First-principles data

CsGaCl₃ in P1̄ by DFT-r2SCAN (remark: doubtful) => hole mass (harmonic mean over directions) 1.996 m_e